Calculations on a (001)-oriented AlTlF4 surface in P4/mbm, tetragonal with band alignment in G0W0 (on r2SCAN's bands) yield a G0W0 ionization potential of the most stable surface of 8.13 eV and a depth of the G0W0 conduction band minimum below the vacuum level at the most stable surface of 0.82 eV. With band alignment in G0W0 (on r2SCAN's bands), we obtain for a (110)-oriented Ga2MgSiN4 surface in Pmn2_1, orthorhombic (remark: about 0.7 eV more on a face of like energy) a G0W0 ionization potential of the most stable surface of 6.71 eV. With band alignment in G0W0 (on r2SCAN's bands), we obtain for a (121)-oriented ScHoO3 surface in Pnma, orthorhombic (remark: 4f levels left out) a G0W0 ionization potential of the most stable surface of 8.01 eV and a depth of the G0W0 conduction band minimum below the vacuum level at the most stable surface of 0.79 eV. With band alignment in G0W0 (on r2SCAN's bands), we obtain for a (100)-oriented xenotime YPO4 surface in I4_1/amd, tetragonal a G0W0 ionization potential of the most stable surface of 9.71 eV and a depth of the G0W0 conduction band minimum below the vacuum level at the most stable surface of 0.42 eV. Experiment gives MgO (Fm-3m) an ionisation energy of 6.7 eV (MIES) and an electron affinity of 1 eV. Calculations on a (110)-oriented B2 MgO surface with band alignment in G0W0 (on r2SCAN's bands) yield a G0W0 ionization potential of the most stable surface of 5.85 eV and an electron affinity from one-shot GW of 0.27 eV. Calculations on a (010)-oriented M-fergusonite NbLuO4 surface with band alignment in G0W0 (on r2SCAN's bands) yield a G0W0 ionization potential of the most stable surface of 8.94 eV and a depth of the G0W0 conduction band minimum below the vacuum level at the most stable surface of 3.25 eV. With band alignment in G0W0 (on r2SCAN's bands), we obtain for a (101)-oriented PrAsO3 surface in P2_1/c, monoclinic (remark: 4f levels left out) a G0W0 ionization potential of the most stable surface of 7.49 eV and a depth of the G0W0 conduction band minimum below the vacuum level at the most stable surface of 2.35 eV. Calculations on a (100)-oriented Al2ZnO4 spinel surface in Fd-3m, cubic with band alignment in G0W0 (on r2SCAN's bands) yield a G0W0 ionization potential of the most stable surface of 8.40 eV and an electron affinity from one-shot GW of 1.14 eV. Calculations on a (01-18)-oriented InCdSbTe surface in R3m, rhombohedral with band alignment in G0W0 (on r2SCAN's bands) yield a G0W0 ionization potential of the most stable surface of 5.60 eV and an electron affinity from one-shot GW of 4.81 eV. With band alignment in G0W0 (on r2SCAN's bands), we obtain for a (010)-oriented alpha′-Ga2S3 surface in Cc, monoclinic a G0W0 ionization potential of the most stable surface of 7.20 eV and an electron affinity from one-shot GW of 3.82 eV. With band alignment in G0W0 (on r2SCAN's bands), we obtain for a (010)-oriented HoTeO3Cl surface in Pnma, orthorhombic (remark: 4f levels left out) a G0W0 ionization potential of the most stable surface of 8.88 eV and a depth of the G0W0 conduction band minimum below the vacuum level at the most stable surface of 2.65 eV. With band alignment in G0W0 (on r2SCAN's bands), we obtain for a (0001)-oriented Al2Mg2Po5 surface in P-3m1, trigonal a G0W0 ionization potential of the most stable surface of 4.79 eV and an electron affinity from one-shot GW of 4.36 eV. With band alignment in G0W0 (on r2SCAN's bands), we obtain for the (22-3) surface of Mg3Hg2Se5 in C2 a G0W0 ionization potential of the most stable surface of 7.10 eV and an electron affinity from one-shot GW of 4.67 eV. With band alignment in G0W0 (on r2SCAN's bands), we obtain for a (111)-oriented PbCl2 surface in Fm-3m, cubic (remark: about 0.5 eV less on a face of like energy) a G0W0 ionization potential of the most stable surface of 8.77 eV and an electron affinity from one-shot GW of 3.54 eV. With band alignment in G0W0 (on r2SCAN's bands), we obtain for a (112)-oriented Sn3In4O12 surface in P-1, triclinic a G0W0 ionization potential of the most stable surface of 8.60 eV and a depth of the G0W0 conduction band minimum below the vacuum level at the most stable surface of 5.46 eV. With band alignment in G0W0 (on r2SCAN's bands), we obtain for a (2-1-12)-oriented SrSiTeO6 surface in P312, trigonal (remark: about 3.2 eV less on a face of like energy) a G0W0 ionization potential of the most stable surface of 9.01 eV and a depth of the G0W0 conduction band minimum below the vacuum level at the most stable surface of 2.30 eV.